DFT results

As5 In8 N3 (#119); HSEsol; electronic DOS in a window of about ±0.4 eV centered on the Fermi energy: 0.130 states/eV per atom
ZrTaO$_{4}$ (zirconium tantalum oxide) (#2), Nb atom occupying a Zr lattice site (Nb$_{Zr}$), 1/6 substitution; r2SCAN meta-GGA; unit-cell edge length a: 4.845 Å; lattice parameter b: 5.778 Å; c-axis length: 5.762 Å; mean dopant–neighbour distance over the 6 closest atoms: 2.136 Å; relative change in volume per atom: -1.025 %
In8P3As5 (Cm), Pb substituting for In (site 6 of 6), 1 in 16; HSE06 hybrid DFT (remark: doubtful: it includes the strain energy of another functional's geometry); substitution energy: 1.57 eV
Re$_{4}$FeSi$_{3}$ (rhenium iron silicide) (#140); r2SCAN meta-GGA; mass density: 13.98 g/cm3; ⟨d$_{NN}$⟩: 2.449 Å; unit-cell edge length a: 9.401 Å; c-axis length: 4.757 Å; average distance between Fe and its 6 nearest neighbours: 2.446 Å
Cu$_{2}$MoWO$_{7}$ (copper molybdenum tungsten oxide) (#2); r2SCAN meta-GGA; directionally averaged hole effective mass (harmonic mean): 1.865 m_e; energy relative to the composition-weighted average of Cu$_{2}$Mo$_{2}$O$_{7}$ and Cu$_{2}$W$_{2}$O$_{7}$ in their P$\bar{1}$ forms: -3.059 meV/atom
Nb-Rh-Au compound Nb$_{2}$RhAu$_{2}$ (#71), (001) slab, d$_{slab}$ = 14.3 Å; DFT (PBEsol); surface energy per unit area: 1.87 J/m²
TiSnPtSe$_{6}$ (titanium tin platinum selenide) (#149), sheet, 2 ML; HSE06 hybrid DFT; calculated lowest direct bandgap: 1.352 eV
In4GaPAs4 (Cm), (010) surface, 4.2 Å film; r2SCAN meta-GGA; ionization potential (IP): 5.40 eV
La2Ni2SbP (P-6m2), neutral Sb-on-P antisite, 24-atom cell, from the pure elements; WC (remark: doubtful: it includes the strain energy of another functional's geometry); defect formation enthalpy ΔH$_{f}$: 0.80 eV
Sc$_{2}$Ni$_{6}$Si (scandium nickel silicide), (100) film, thickness t ≈ 8 Å (ordered-cell indices); DFT (PBEsol); workfunction: 4.09 eV
Nb-Co-Cu compound NbCo$_{2}$Cu (#225), (110) slab, d$_{slab}$ = 4.1 Å; r2SCAN meta-GGA; workfunction: 4.36 eV
ordered W$_{0.4}$Mo$_{0.6}$Se$_{2}$ (#8), sheet, 2 ML; r2SCAN-L; ionization potential (IP): 5.08 eV
ordered KCu$_{2}$NbTe$_{0.5}$Se$_{3.5}$ (#1), near configuration; HSEsol (remark: doubtful: it includes the strain energy of another functional's geometry); E(pair) − E(isolated defects): -0.036 eV
KFeMo2O8 (P-3m1), (10-10) surface, 14.8 Å film; r2SCAN+rVV10; CBM depth below vacuum: 4.89 eV
La$_{2}$Rh$_{2}$Pd$_{4}$B (lanthanum rhodium palladium boride) (#123), Pt atom occupying a Pd lattice site (Pt$_{Pd}$) (13-fold site), 1/16 substitution; r2SCAN+SOC (remark: doubtful); electronic DOS in a window of about ±0.4 eV centered on the Fermi energy: 0.197 states/eV per atom
Nb-V-W compound NbVW$_{2}$ (#216), Ti atom occupying a vanadium lattice site (Ti$_{V}$), 1/8 substitution; r2SCAN meta-GGA; unit-cell edge length a: 6.320 Å; mean dopant–neighbour distance over the 8 closest atoms: 2.766 Å; relative change in volume per atom: 0.533 %